According to r2SCAN on HSE06 geometries, Zn on Al's site next to Zr on Al's site in alpha-Al2O3 (space group R-3c) (charge -1, spin 1/2, about C1 symmetry) has a total spin population on the Al atoms of 0.03 electrons, a total spin population on the O atoms of 0.26 electrons, a total spin population on the Zn atoms of 0.01 electrons and a total spin population on the Zr atoms of 0.70 electrons.
At the HSE06 level, the O–Li complex ($\mathrm{O_{N}}$–$\mathrm{Li_{Al}}$) in wurtzite AlN (space group P6$_3$mc) (q = +1, S = 1, approx. Cs point group) shows a total spin population on the Al atoms of 0.01 electrons, a total spin population on the Li atoms of 0.08 electrons, a total spin population on the N atoms of 1.91 electrons and a total spin population on the O atoms of 0.00 electrons.
According to HSE06, the C–Al complex ($\mathrm{C_{O}}$–$\mathrm{Al_{Zr}}$) in monoclinic O$_2$Zr (space group P2$_1$/c) (+2 charge state, spin-1/2, at the O site with 3 Zr neighbors at an average distance of 2.09 Å, near-C1 symmetry) has a total spin population on the Al atoms of 0.03 electrons, a total spin population on the C atoms of 0.52 electrons, a total spin population on the O atoms of 0.27 electrons and a total spin population on the Zr atoms of 0.18 electrons.
At the DD-PBE0 on HSE06 geometries level, the Be–Al complex ($\mathrm{Be_{Ga}}$–$\mathrm{Al_{Ga}}$) in β-Ga$_2$O$_3$ (space group C2/m) (charge +1, spin 1, on the Ga site with 4 O at a mean 1.84 Å and the Ga site with 6 O at a mean 2.00 Å, about C1 symmetry) shows a total spin population on the Al atoms of 0.00 electrons, a total spin population on the Be atoms of -0.01 electrons, a total spin population on the Ga atoms of -0.04 electrons and a total spin population on the O atoms of 2.05 electrons.
According to DD-PBE0 on HSE06 geometries, the N–Al complex ($\mathrm{N_{O}}$–$\mathrm{Al_{Hf}}$) in ordered Hf$_{0.5}$Zr$_{0.5}$O$_2$ (space group Pc) (polar orthorhombic phase, alternating Hf/Zr (001) layers, charge state +3, S = 1/2, O site coordinated by 2 Hf and 1 Zr (average distance 2.11 Å), approximately C1 symmetry) has a total spin population on the Al atoms of 0.02 electrons, a total spin population on the Hf atoms of 0.00 electrons, a total spin population on the N atoms of 0.57 electrons, a total spin population on the O atoms of 0.39 electrons and a total spin population on the Zr atoms of 0.02 electrons.